First-principles data

DFT-PBEsol gives Ba2CaV2O8 (R-3m) a cell volume per atom of 14.7 Å³/atom.

rVV10 gives ZrRhAl5 (P4/mmm) a cell volume per atom of 17.3 Å³/atom.

HSE06+D3(BJ) predicts that Hf<sub>2</sub>Se<sub>3</sub>Te (P3m1) (-0.75% uniaxial strain along [1-100]) has a DOS near E<sub>F</sub> (about ±0.2 eV) of 0.118 states/eV per atom, an E(ε) − E(0) of 0.439 meV per atom and a uniaxial normal stress (compression negative) of -0.826 GPa.

PBEsol+DMFT gives Pt<sub>2</sub>NiGa (P4/mmm) (+2.25% shear strain between [001] and [100]) a largest screened d-shell local moment in the paramagnetic phase of 0.346 Bohr magnetons, a largest equal-time local magnetic moment of any d shell of 1.042 Bohr magnetons and a QP mass enhancement of 1.760.

DFT-r2SCAN gives KTlI2 (R3m) (+4.5% uniaxial strain along [11-20]) an E(ε) − E(0) of 2.660 meV per atom and a uniaxial normal stress (compression negative) of 0.424 GPa.

PET-OMAD-S (machine-learned potential) predicts that Ti<sub>2</sub>RuRh (Fm-3m) has a cell volume per atom of 14.3 Å³/atom.

PET-OMat-S (machine-learned potential) predicts that Cd<sub>2</sub>Hg<sub>5</sub>Te<sub>7</sub> (R3m) has a bulk elastic modulus of 34 GPa.

DFT-r2SCAN gives GaAlB<sub>2</sub>N<sub>4</sub> (Cm) (-2.4% biaxial strain in the (100) plane) a longest N–neighbour distance in the first coordination sphere of 1.873 Å and an out-of-plane strain ε<sub>⊥</sub> for the (100) orientation of 1.134 %.